Computed values

Crystal & Space group & Case & Method & Remark & Result \\
\hline
Ge & Fd-3m & ordered substitutional alloy with Be occupying 1/16 of the Ge sites, F-43m Ge15Be cell, zero net charge, (111)[11-2] shear deformation with all other strains free to relax & DFT (PBEsol) & - & shear stress based on instantaneous area at a shear strain γ of 1.4% 0.44 GPa; shear stress based on instantaneous area at a shear strain γ of 3.5% 1.02 GPa; shear stress based on instantaneous area at a shear strain γ of 7% 1.84 GPa; shear stress based on instantaneous area at a shear strain γ of 10.5% 2.64 GPa; shear stress based on instantaneous area at a shear strain γ of 14% 3.38 GPa; shear stress based on instantaneous area at a shear strain γ of 17.5% 4.07 GPa \\
[Cd(C2H7NO)(H2O)4]²⁺(aq) + H2O(aq) ⇌ [Cd(C2H7NO)(OH)(H2O)4]⁺(aq) + H⁺(aq) & - & ligand, in any protonation state: ethanolamine & ωB97M-V/SMD//B3LYP-D4 with 12 explicit outer waters & this method missed its lab check; the method's mean absolute error on like measurements is 1.6 log units & acid dissociation exponent at 25 °C 10.0; Δ_rG⦵(25 °C) 57.3 kJ mol⁻¹ \\
OsAl & Pm-3m & W on Al's site, rich limits set by the pure elements or spontaneous vacancies, ignoring other compounds & optB86b-vdW on r2SCAN geometries & not checked against measurements & heat of solution of bulk tungsten at the Os-rich limit -0.54 eV; heat of solution of bulk tungsten at the Al-rich limit 0.20 eV \\
hexagonal La2O3 & - & Sb-for-La substitution (SbLa), overall spin moment 0 μB when the defect charge is +2, 1 μB when it is +1, metastable arrangement when it is +1 & DD-r2SCAN & one charge is never the lowest (negative U) & charge-state transition level (2+/+) referenced to the VBM 3.84 eV; charge-state transition level (2+/+) under the CBM 2.19 eV \\
triclinic ordered GeSe0.25S0.75 & P-1 & Ru at an interstitial site (Ru_i), alloy with ordered site occupancies & r2SCAN+rVV10 & the spin is unsure; a lower state may be missing & number of unpaired spins in charge state +2 0.0; number of unpaired spins in charge state +1 1; number of unpaired spins in charge state 0 0.0; number of unpaired spins in charge state -1 1; number of unpaired spins in charge state -2 0.0; local magnetic moment on the Ru atom in charge state +1, within its PAW sphere 0.29 μB \\
product complex of the gas-phase ligand exchange AlH(CH3)2 + Al(N(CH3)2)3 → Al(N(CH3)2)(CH3)2 + AlH(N(CH3)2)2 & - & spin-zero state & r2SCAN-D4//ωB97X-D3(BJ) & not checked against measurements & H(298 K) − ΣH(free reactants, 298 K) -244.2 kJ mol⁻¹ \\
a-InGaZnO (In:Ga:Zn = 2:3:1) & - & O atom (bonded to 2 Ga; to 3 Ga without the defect; 3.03 Å from the defect) at interstitial H (charge -1; as H on metal; nearest metals Ga at 1.5 Å, Ga at 2.4 Å, Ga at 2.8 Å, Ga at 3.1 Å and Ga at 3.3 Å) & DFT (r2SCAN) & not checked against measurements; a learned potential made the glass; usually not the lowest form at this charge; includes a lasting rearrangement of the glass; without the cell's charged background, about 0.2 eV higher per unit of positive charge; with the core hole its sign may differ & initial-state ΔBE(O 1s) vs. the O mean in the defect-free film -0.43 eV; ΔE_B(O 1s, initial state) with respect to the same site in the defect-free cell -0.64 eV \\
Ag diffusion along the coincidence interface of Cu(111) with bcc Ta(110) & - & 14:10 lattice match, 10.2° rotation, strains of 3.1% and -2.7% in Ta & RPBE & the same calculation in r2SCAN missed its lab check; an idealized interface & segregation energy from the energetically most favorable site in bulk copper (negative if exothermic) -0.20 eV \\